Computed values

With GFN1-xTB (tight binding), we obtain for CaPb4Te2Se3 in No. 8 a mixing energy relative to CaPb4Te5 and CaPb4Se5 in the I4/m structure of 2.856 meV/atom.
Calculations on CaPb4TeSe4 in No. 87 with r²SCAN yield a mixing energy relative to CaPb4Te5 and CaPb4Se5 in the I4/m structure of 15.94 meV/atom.